crystal & system & functional & remark & result \\
\hline
Si(111) with a full layer of H, one on each top Si atom & etch step (*Si)2SiF2 + H2O(g) → (*Si)SiF2(OH) + *SiH (H2O breaking the Si-Si back bond; once the site has reacted with 1 HF), 1.15 nm² supercell & transition-state theory on ωB97M-V//r2SCAN+rVV10 & r2SCAN+rVV10 missed its lab check on barriers & log10 of the gas-surface reaction rate per open site in s⁻¹ at 1 Torr and 25 °C, gas phase as the initial state -15.6; log10 of the gas-surface reaction rate per open site in s⁻¹ at 1 Torr and 250 °C, gas phase as the initial state -8.0; log10 of the gas-surface reaction rate per open site in s⁻¹ at 1 Torr and 600 °C, gas phase as the initial state -3.7; common logarithm of the elementary-step rate constant in s⁻¹ at 25 °C, referenced to the adsorbed state -9.6; common logarithm of the elementary-step rate constant in s⁻¹ at 250 °C, referenced to the adsorbed state -0.9 \\
a-SiO$_{2}$ with 4.1 surface OH sites per nm² & etch step (*O)SiF3 + CF4(g) → *OCF3 + SiF4(g) (CF4 breaking the last Si-O back bond; once the site has reacted with 2 HF), Si site with initial Si-F bond lengths of 1.56, 1.57 and 1.57 Å and Si-O of 1.60 Å, cleavage of the 1.60 Å bond, 1.45 nm² surface cell & transition-state theory on HSE06-D3(BJ)//r2SCAN+rVV10 with a ωB97M-V cluster correction & r2SCAN+rVV10 missed its lab check on barriers; one patch of a glass that a learned potential made; one site of one small amorphous model; the surface is metastable, as it has a lower form & log10 of the elementary-step rate per free surface site in s⁻¹ from the gas at p = 1 Torr and T = 25 °C -44.6; log10 of the elementary-step rate per free surface site in s⁻¹ from the gas at p = 1 Torr and T = 250 °C -24.7; log10 of the elementary-step rate per free surface site in s⁻¹ from the gas at p = 1 Torr and T = 600 °C -13.9; decadic logarithm of the barrier-crossing rate constant in s⁻¹ from the adsorbed state at 25 °C -36.9; decadic logarithm of the barrier-crossing rate constant in s⁻¹ from the adsorbed state at 250 °C -16.0 \\